compound, case, theory, isotropic ¹⁴N hyperfine coupling a [MHz], axial ¹⁴N hyperfine coupling b (A∥ = a + 2b) [MHz], quadrupole coupling eQVzz/h of ¹⁴N [MHz], field-gradient asymmetry η, net spin on the atom (in its Voronoi cell) [electrons], net s spin on the atom (in its PAW sphere) [electrons]
2H-AlN, "Ti_Al-Mg_Al, charge +1, spin 1/2, about Cs symmetry, nucleus: N with 4 Al at 1.89 to 1.90 Å, 2.9 Å from the atom with the most spin, mean of 2 alike", DFT-HSE06, 2.56, 3.25, 0.39, 0.17, 0.057, 0.002